Calculated properties

Mg2SnPbS2Se2 [Cm, no. 8]; LDA (remark: doubtful: it includes the strain energy of another functional's geometry); mixing energy relative to MgPbSSe and MgSnSSe in the C2/m structure: 1.876 meV per atom